Simulation summary

1. SH adsorbed on the hydroxylated (0001) surface of α-Al2O3, with 15.3 bridging OH groups per nm², intact molecule, surface coverage 0.73 nm^-2: rev-vdW-DF2//r2SCAN+rVV10 (remark: not checked against measurements) electronic adsorption energy ΔE_ads, exothermic negative -0.64 eV